Calculated properties

Calculations on ligand loss from adsorbed Al(CH3CH(CH2)CH3)3I to adsorbed Al(CH3CH(CH2)CH3)2I plus adsorbed CH3CH(CH2)CH3 on D0₂₃ ZrAl3(110) with Al termination with rev-vdW-DF2 (remark: an earlier saddle may be higher; the saddle is mainly another motion than the bond's breaking) yield a Al-C distance in the transition state (breaking bond) of 3.61 Å, a magnitude of the transition state's imaginary frequency (rigid slab) of 28 cm-1, a net Bader charge on the adsorbate in the transition state of -0.94 e and a zero-point correction to the forward barrier of 0.00 eV.
Calculations on the reaction Al(hfac)(CH3)2* → Al(hfac)(CH3)* + CH3* on Rh(111) (hfac: hexafluoroacetylacetonate) with rev-vdW-DF2 yield a Al-C distance in the transition state (breaking bond) of 3.05 Å, a magnitude of the transition state's imaginary frequency (rigid slab) of 43 cm-1, a net Bader charge on the adsorbate in the transition state of -0.27 e and a zero-point correction to the forward barrier of -0.02 eV.
With rev-vdW-DF2, we obtain for the reaction Al(CH3)* → Al* + CH3* on Al/Ir-terminated IrAl(110) precovered with 9.8 Al per nm² (A = 1.02 nm²) (remark: the search may have missed a lower arrangement of the layer) a Al-C distance in the transition state (breaking bond) of 2.14 Å, a magnitude of the transition state's imaginary frequency (rigid slab) of 106 cm-1, a net Bader charge on the adsorbate in the transition state of 0.57 e and a zero-point correction to the forward barrier of -0.04 eV.